Calculated properties

r²SCAN+rVV10 predicts that C$_{2}$H$_{6}$O$_{6}$Zn [P2$_{1}$/c] has an effective electron mass at 14° to the ab-plane normal of 2.9 m_0, an effective electron mass at 14° to the a direction of 4.5 m_0 and an electron m* (∥ b) of 7.4 m_0.

r2SCAN predicts that Ga5Al6 [C2/m] has a N_4s(E$_{F}$) of Ga in states/(eV·Ga atom) of 0.10, a N_4p(E$_{F}$) of Ga in states/(eV·Ga atom) of 0.26 and a N_3p(E$_{F}$) of Al in states/(eV·Al atom) of 0.23.

r²SCAN+U predicts that MnBaO$_{4}$ [P2$_{1}$2$_{1}$2$_{1}$] has a ⟨V$_{Bader}$⟩(Ba) of 23.3 Å³, a ⟨V$_{Bader}$⟩(Mn) of 7.3 Å³ and a ⟨V$_{Bader}$⟩(O) of 15.2 Å³.

r2SCAN predicts that Sr2BiZnO5 [Cmc2_1, #36] has a Bader partial charge averaged over Sr sites of 1.59 e, a Bader partial charge averaged over Bi sites of 2.10 e, a Bader partial charge averaged over Zn sites of 1.24 e and a Bader partial charge averaged over O sites of -1.30 e.

HSE06 gives TaHfN$_{3}$ [Pnma] a computed E$_{g}$ (direct) of 0.53 eV, a computed band gap including spin-orbit coupling of 0.55 eV and a computed E$_{g}$^dir (with SOC) of 0.55 eV.

r²SCAN+rVV10 predicts that ThSb$_{2}$ [P4/nmm] has a ħω_p (intraband, unscreened) of 4.53 eV, a lowest principal unscreened plasma frequency of 2.77 eV, a lowest-energy plasmon of 15.25 eV, a total solar absorptance of an opaque surface of 48 %, a luminous transmittance of a 10 nm thick film of 28 % and a width of the photon-energy range with hyperbolic dispersion of 0.00 eV.

r2SCAN gives GdLuS3 [Cmcm] an energy above the convex hull of 6 meV per atom, a cohesive energy of 5.79 eV atom⁻¹ and a ρ of 6.39 g/cm^3.

r²SCAN+rVV10 predicts that Cs3CdGe2Br9 [P-3m1] has an E$_{form}$ of -1.31 eV atom⁻¹.